Pt3NiAl4 (R3) ((0001)-plane biaxial strain: -2.4%) was studied in DFT-PBEsol, where its lattice strain Δd/d0 of the (0001) planes equals 2.474 %.
Sc2RuBiO6 (R3) ((0001)-plane biaxial strain: -1.5%) was studied in DFT-PBE, where its lattice strain Δd/d0 of the (0001) planes equals 2.052 %.
ordered Ga0.5Al0.5P (R3m) ((0001)-plane biaxial strain: +1.2%) was studied in DFT-PBEsol, where its lattice strain Δd/d0 of the (0001) planes equals -0.602 %.
Within DFT-PBEsol, ε-tantalum mononitride (P-62m) ((0001)-plane biaxial strain: +3%) is found to have a lattice strain Δd/d0 of the (0001) planes of -1.298 %.
CuPt-ordered In0.5Ga0.5Sb (R3m) ((0001)-plane biaxial strain: +0.75%) was studied in DFT-PBEsol, where its lattice strain Δd/d0 of the (0001) planes equals -0.424 %.
Within PBE+D3(BJ), Sn3Se4Te2 (P-3m1) ((0001)-plane biaxial strain: -2%) is found to have a lattice strain Δd/d0 of the (0001) planes of 2.112 %.
Within DFT-PBE, rhombohedral caesium germanium bromide ((0001)-plane biaxial strain: +1%) is found to have a lattice strain Δd/d0 of the (0001) planes of -1.131 %.
Within DFT-PBE, 2D layered cesium antimony iodide ((0001)-plane biaxial strain: +1.6%) is found to have a lattice strain Δd/d0 of the (0001) planes of -1.159 %.
Hf3CN2 (P6322) ((0001)-plane biaxial strain: +2.4%) was studied in DFT (r2SCAN), where its lattice strain Δd/d0 of the (0001) planes equals -0.705 %.
Within DFT-PBE, CoTe (P63/mmc) (-1.5% biaxial strain in the (0001) plane) is found to have a lattice strain Δd/d0 of the (0001) planes of 1.281 %.
hexagonal lanthanum(III) chloride ((0001)-plane biaxial strain: +3.6%) was studied in DFT-PBE, where its lattice strain Δd/d0 of the (0001) planes equals -2.923 %.
Cu4AlGa3O8 (P-3m1) (+2.4% biaxial strain in the (0001) plane) was studied in DFT-PBE, where its lattice strain Δd/d0 of the (0001) planes equals -0.934 %.